First-principles data

[ωB97M-V//PBE0-D3(BJ)] gas-phase reaction TaCl5(NH3) → TaCl5 + NH3 (remark: not checked against measurements): bond dissociation enthalpy at 298 K = 117.2 kJ/mol, Gibbs energy of reaction at 298 K and 1 bar = 72 kJ/mol, Gibbs energy of reaction at 500 K and 1 bar = 42 kJ/mol, Gibbs energy of reaction at 700 K and 1 bar = 12 kJ/mol
[r2SCAN ΔSCF on r2SCAN+rVV10 geometries] OH-terminated amorphous InGaZnO4 (6.9 OH nm⁻²), O atom (bonded to 2 O) of intact adsorbed O3, adsorbate coverage of 0.86 per nm² (remark: its lab check passed, but had no case like this; one small patch, and a learned potential made the glass; the surface is metastable, as it has a lower form; a bond of the surface opens): initial-state part of the O 1s shift (relative to the substrate's own line) = 4.14 eV
[scalar-relativistic r2SCAN] isolated neutral Li–Sr diatomic system, lowest-lying state found, unrestricted orbitals: net number of unpaired spins (0.1 Å apart) = 3, net number of unpaired spins (0.125 Å apart) = 3, net number of unpaired spins (0.15 Å apart) = 3, net number of unpaired spins (0.2 Å apart) = 3, net number of unpaired spins (0.25 Å apart) = 3, net number of unpaired spins (0.3 Å apart) = 3
[r2SCAN+rVV10] freestanding (100)-oriented cubic fluorite CeO2 (Fm-3m) film 7 cation layers thick, no adsorbates (remark: not checked against measurements): surface stress along the cell's 5.43 Å edge (positive if tensile) = 1.48 N/m, surface stress perpendicular to the cell's 5.43 Å edge (positive if tensile) = 1.48 N/m, magnitude of the shear surface stress along the cell's 5.43 Å edge = 0.00 N/m
[PBE0-D3(BJ)//ωB97X-D3(BJ)] gas-phase dissociative ionization e⁻ + Pd(hfac) → Pd⁺ + hfac + 2 e⁻, hfac: hexafluoroacetylacetonato (remark: not checked against measurements): thermochemical threshold energy at 0 K = 11.31 eV
[rev-vdW-DF2] NiBr2 (R-3m) (remark: not checked against measurements; open d shells are described poorly without a U): harmonic enthalpy of formation at 298 K (from solid Ni and Br2 gas at 1 bar) = -0.579 eV/atom
[rev-vdW-DF2] AbA BcB CaC van der Waals homostructure of 3 MoSe2 layers, site order bottom to top, uppercase = anion, symmetric double-gate doping, Tel = 300 K, fixed ions (remark: not checked against measurements): share of the carriers on layer 1 from the bottom with 1×10¹³ electrons per cm² = 0.37, share of the carriers on layer 2 from the bottom with 1×10¹³ electrons per cm² = 0.44, share of the carriers on layer 3 from the bottom with 1×10¹³ electrons per cm² = 0.18, share of the carriers on layer 1 from the bottom with 3×10¹³ electrons per cm² = 0.37, share of the carriers on layer 2 from the bottom with 3×10¹³ electrons per cm² = 0.41, share of the carriers on layer 3 from the bottom with 3×10¹³ electrons per cm² = 0.22
[HSE06 on r2SCAN geometries] amorphous In-Ga-Zn oxide (In:Ga:Zn = 4:1:1), O atom (bonded to 1 In, 1 Ga and 1 Zn; to 2 In, 1 Ga and 1 Zn without the defect; 3.52 Å from the defect) at interstitial H (charge -1; as a hydroxyl; nearest metals Ga at 2.5 Å, In at 2.6 Å, In at 2.7 Å, Ga at 2.8 Å and In at 3.1 Å) (remark: such values missed their lab check; a learned potential made the glass; metals trap two of the electrons, and in HSE06 such forms are almost never as stable as charge +1; includes a lasting rearrangement of the glass): quadrupole coupling C_Q of ¹⁷O = 5.15 MHz